| crystal | space group | system | method | remark | result |
|---|---|---|---|---|---|
| In-Ga-Zn oxide (amorphous, 3:1:2 metal atomic ratio) | - | In atom (bonded to 6 O; 3.69 Å from the defect) at an O vacancy holding two H (charge 0; as two H on metals; the missing O was bonded to 2 In, 1 Ga and 1 Zn; nearest metals In at 2.1 Å, In at 2.1 Å, Ga at 2.3 Å, Zn at 2.8 Å and Ga at 3.3 Å) | r2SCAN meta-GGA | not checked against measurements; a learned potential made the glass; includes a lasting rearrangement of the glass; with the core hole its sign may differ | initial-state In 1s binding energy relative to the average for indium in the defect-free film -0.04 eV; initial-state indium 1s core-electron binding energy minus that of the same atom without the defect 0.18 eV |
| 2H-WSe2 (P63/mmc) with V on 2% of the W sites (3.2×10²⁰ cm⁻³) | - | bulk layered crystal, periodic array of neutral dopants, at the undoped r2SCAN+rVV10 lattice, no spin-orbit coupling | LAK on r²SCAN+rVV10 geometries | not checked against measurements | doped-to-undoped band velocity ratio at the Fermi surface, corrected for supercell band folding 0.94; retained spectral weight (unfolded band, Fermi surface) 76 %; V character of the band at the Fermi surface 11 %; projection of the pristine host band onto the atom the dopant replaces, at the Fermi surface 1.4 % |
| single Hf-for-Mo substitution 2.4 Å under the terminating Si plane of Mo3Si(110) | - | - | RPBE on rescaled rev-vdW-DF2 geometries | the same calculation in rev-vdW-DF2 missed its lab check on pure metals | substitutional formation energy E_form (Hf supplied by solid hafnium, Mo removed to solid molybdenum) 0.17 eV; segregation energy E_seg with respect to the same type of site at a depth of 4.1 Å (negative if this site is favoured) 0.21 eV |
| Si3Ge:B (P-4m2, [B] = 7.5×10²⁰ cm⁻³, 2.08% of Si sites) | - | ordered alloy, periodic array of neutral dopants, site beside 4 Si, at the undoped r2SCAN lattice, site symmetry -42m, no spin-orbit coupling | r2SCAN meta-GGA | the same calculation in HSE06 missed its lab check; another form is close in energy, and other methods may prefer it | calculated ΔE_g (undoped host, same hole density, jellium background) 0.016 eV; Drude effective mass of the pure host with as many valence-band holes on a homogeneous negative background 0.345 m_0; ħω_p (unscreened, undoped host with jellium background, equal hole density) 1.74 eV |
| In-Ga-Zn oxide (amorphous, 4:2:3 metal atomic ratio) | - | Ga atom (neighbours O at 1.83, 1.84 and 1.87 Å; H at 1.64 Å; nearest metal Ga at 3.18 Å; 1.64 Å from the defect) at an O vacancy holding one H (charge +1; as H on metal; the missing O was bonded to 2 In and 2 Ga; nearest metals Ga at 1.8 Å, Ga at 2.1 Å, In at 2.5 Å, In at 2.5 Å and Zn at 3.2 Å) | HSE06 ΔSCF on r²SCAN geometries | not checked against measurements; a learned potential made the glass; without the cell's charged background, about 0.2 eV higher per unit of positive charge | ΔE_B(Ga 2p) with respect to the pristine-film Ga average 0.24 eV |
| slab model of the orthorhombic Pbcn HfO2 (101) surface (free-standing, 5 cation layers) | - | indexed on a 4.9 × 5.7 × 5.2 Å cell, bare | r²SCAN+rVV10 | not checked against measurements | average Bader charge per cation in cation layer 1 from each surface, both sides averaged 2.59 e; average Bader charge per cation in cation layer 2 from each surface, both sides averaged 2.65 e; average Bader charge per cation in cation layer 3 from each surface, both sides averaged 2.65 e |
| bare Cu(111) surface | - | reaction Hf(NMe2)4 → Hf(NMe2)3* + NMe2* (Hf(NMe2)4 = tetrakis(dimethylamido)hafnium) at a full inhibitor layer of methanesulfonic acid (bound by MeSO3H → CH3SO3* + ½ H2; 5.4 per nm²), 1.48 nm² cell | r²SCAN+rVV10 | the inhibitors move aside, over an unknown barrier; the reference layer relaxed to a lower form | length of the reacting Hf–N bond in the transition-state structure 3.01 Å; length of the reacting Hf–Cu bond in the transition-state structure 5.67 Å; length of the reacting N–Cu bond in the transition-state structure 4.49 Å |
| interstitial nitrogen in an amorphous Al2O3 stack between TaN(001) electrodes, enriched by 4.8 O per nm² | - | in the electrode's outer plane at interface 1, 8.0×10¹³ per cm² | LAK | one site in one model; not checked against measurements | formation energy with E_F at the electrode Fermi level, relative to N2 molecules 1.16 eV |
| the aqueous equilibrium [SiO(OH)3]⁻ + HF ⇌ [SiF(OH)4]⁻ | - | - | ωB97M-V/C-PCM//B3LYP-D4 with no outer waters | not checked against measurements, and ωB97M-V/SMD's mean absolute error on binding constants is 8.1 log units | log_10 K (25 °C) 11.2 |
| the aqueous cleavage of the Zn-O bond of Zn(OH)(H2O)2-OGa(OH)2(H2O) (a cluster model of an oxide of In, Ga, Zn or Sn, such as IGZO or ITO) by OH⁻ | - | 3 further explicit waters, etchant at 1 mol/L, hydrolysis | LC-ωPBE-D3(BJ)/SMD//B3LYP-D4 | this method missed its lab check; the metal has fewer neighbors than in many solids, so may react far more easily than its film; the metal may hold too few waters; ωB97M-V's barriers on metals are below measured ones; forms with a further bridge, which can be much lower, were left out | Gibbs free energy barrier at 25 °C (largest rise from the reactants or any preceding minimum) 28.4 kJ mol⁻¹; log10(k_Eyring/s⁻¹) per bond at 25 °C with 1 mol/L etchant 7.8 |
| the transition state of the gas-phase silylation WF6 + Si2H6 → W(SiH3)F5 + SiH3F | - | singlet path | ωB97X-D3(BJ) | - | interatomic distance R(Si-F) of the incipient bond 1.97 Å; MBO(Si···F) for the bond being formed 0.39 |
| gaseous Si(CF3)F2⁻ | - | singlet, anion of: difluoro(trifluoromethyl)silicon | ωB97X-D3(BJ) | - | vibrational zero-point energy 0.501 eV; lowest harmonic wavenumber ν̃_min 50 1/cm; highest harmonic frequency ω_max 1201 1/cm |
| reaction RuF(NH2)(g) → RuF(g) + NH2(g) | - | - | B2GP-PLYP-D3(BJ)//ωB97X-D3(BJ) | not checked against measurements | ΔE_diss(0 K) 3.37 eV |
| amorphous InGaZnO4 surface at a coverage of 6.9 OH per nm² | - | surface O atom (bonded to H, Zn and Ga; donating an H bond to F; 0.5 Å below the adsorbate-free surface's top heavy atom) beside reacted HF (split into F (on Ga) and H (on O)), coverage 0.86 per nm² | r²SCAN+rVV10 | one small patch, and a learned potential made the glass; the surface is metastable, as it has a lower form; other products may be lower | bonded O–H distance 0.98 Å; bonded O–Zn distance 1.91 Å; bonded O–Ga distance 1.94 Å; H-bond distance between its own H and the accepting F atom 1.82 Å |
| reaction of adsorbed Ta(CH3)3Cl2 with adsorbed Si to form adsorbed Ta(CH3)3Cl and adsorbed SiCl on the Si-terminated (10-12) facet of TaSi2 | - | - | rev-vdW-DF2 | a lower path, on which other bonds change too, may exist | breaking Ta-Cl bond distance at the TS 2.64 Å; forming Cl-Si bond distance at the TS 2.51 Å; imaginary frequency of the transition state (magnitude, rigid slab) 93 1/cm; total net Bader charge of the adsorbed species in the TS geometry -0.88 e; ΔZPE‡ (forward) -0.04 eV |
| gas-phase dissociation Si(OH)2(OEt) → Si(OH)(OEt) + OH | - | - | ωB97M-V//ωB97X-D3(BJ) | not checked against measurements | ΔE_diss(0 K) 3.21 eV |
| Pd5HgP | P4/mmm | r2SCAN structure | r²SCAN + Boltzmann transport with a constant mean free path | not checked against measurements | [ρ(B) − ρ(0)]/ρ(0) (orbital, B ⊥ J, mean of three axes, Bλ = 100 T nm) 1.4 %; [ρ(B) − ρ(0)]/ρ(0) (orbital, B ⊥ J, mean of three axes, Bλ = 1000 T nm) 43 %; longitudinal orbital magnetoresistance Δρ/ρ at Bℓ = 100 T nm, averaged over three axes 0.71 %; longitudinal orbital magnetoresistance Δρ/ρ at Bℓ = 1000 T nm, averaged over three axes 18 % |
| alpha-Al2O3 | R-3c | - | rev-vdW-DF2 | not checked against measurements | harmonic-phonon reaction enthalpy for formation from solid Al and O2 gas (298 K, 1 bar) -3.187 eV per atom |
| bare Ru(0001) surface | - | reaction HfCl4 → HfCl3* + Cl* at a full inhibitor layer of butanethiol (bound by BuSH → C4H9S* + ½ H2; 5.7 per nm²), 1.57 nm² cell, gas at 10 Pa | transition-state theory on optB88-vdW//r²SCAN+rVV10 | not checked against measurements; from a constrained structure, not a true saddle; the inhibitors move aside, over an unknown barrier; the top may be a constrained point on the way into the layer; with estimated vibrations | Arrhenius parameter E_a for the rate constant from the adsorbed state at 250 °C 2.29 eV; lg(k/s⁻¹) for the reaction starting from the adsorbed state, 250 °C -10.0; log10 of the reverse rate constant in s⁻¹ at 250 °C 5.4; log10 of the forward turnover frequency in s⁻¹ at 250 °C, neglecting the reverse reaction -18.9 |
| amorphous indium gallium oxide with an atomic In:Ga ratio of 1:2 | - | O atom (bonded to 3 In and 1 Ga; 2.43 Å from the defect) at interstitial H (charge -1; as H on metal; nearest metals Ga at 1.8 Å, In at 1.9 Å, In at 2.7 Å, Ga at 2.9 Å and Ga at 3.4 Å) | r2SCAN meta-GGA | such values missed their lab check; a learned potential made the glass; usually not the lowest form at this charge | oxygen-17 quadrupolar coupling C_Q 1.58 MHz; electric field gradient asymmetry parameter 0.25 |
| wurtzite CdS | - | Ti interstitial (Ti_i) | HSE06 hybrid DFT | a lower state may be missing; this method missed its lab check on levels | zero-phonon line for electron capture in charge state +3 1.54 eV; reorganisation energy λ for electron capture by a centre of charge +3 0.49 eV; avg. phonon energy (e⁻ capture at q = +3) 33 meV; lower bound to the Huang-Rhys S factor for electron capture at a centre in charge state +3 14.9; classical barrier for electron capture by multiphonon emission at a center of charge +3 0.57 eV; emission maximum assuming radiative electron capture by a center of charge +3 1.05 eV |
| TaB | #63 | (010) top surface, current along [001], single crystal with fully diffuse surfaces | r²SCAN + a Boltzmann size-effect model | not checked against measurements; its bulk resistivity comes from a calculation that missed its lab check | resistivity at 295 K for a film thickness of 5 nm 20.0 micro-ohm cm; resistivity at 295 K for a film thickness of 10 nm 14.3 micro-ohm cm; resistivity at 295 K for a film thickness of 20 nm 11.1 micro-ohm cm |
| amorphous In-Ga-Zn oxide (In:Ga:Zn = 1:3:6) | - | Zn atom (neighbours O at 1.93, 2.00, 2.15 and 2.17 Å; H at 1.73 Å; nearest metal Ga at 2.74 Å; 1.73 Å from the defect) at an O vacancy holding one H (charge 0; as H on metal; the missing O was bonded to 2 Ga and 1 Zn; nearest metals Ga at 1.8 Å, Zn at 2.0 Å, Ga at 2.4 Å, Zn at 2.5 Å and Zn at 3.1 Å) | HSE06 on r²SCAN geometries | a learned potential made the glass; it may ionize in a larger cell; this form is never the stable one in HSE06 | s-orbital spin population in the atom's PAW sphere 0.017 electrons; l = 1 projected spin population in the atom's PAW augmentation sphere 0.017 electrons; d-projected spin population within the atomic PAW sphere 0.009 electrons |
| Al3Sc | #221 | interstitial C (C_i) diffusion, under 1 bar each of CH4 and H2, as if the solution stayed dilute and no compound formed | r²SCAN + harmonic transition-state theory | not checked against measurements | log₁₀ of the permeability Φ (atoms m⁻¹ s⁻¹) at 100 °C -23.5; log₁₀ of the permeability Φ (atoms m⁻¹ s⁻¹) at 400 °C -0.4; log₁₀ of the permeability Φ (atoms m⁻¹ s⁻¹) at 800 °C 10.6 |